Crystal	Space group	Theory	Result
Hg3MoTe2F6	C2/m	r2SCAN+U+rVV10	intralayer electron effective mass 0.90 m₀; electron density-of-states effective mass 1.2 m₀; N_c at 300 K 3.1e+19 per cm³; energy of the next same-spin conduction band above the lowest conduction band 0.42 eV; energy offset to the CBM of the other spin channel 0.21 eV; hole mass 4.5 m₀
Ba5As2	C2/c	r2SCAN+rVV10	mean Bader atomic volume of barium 40.6 Å3; mean Bader atomic volume of arsenic 45.4 Å3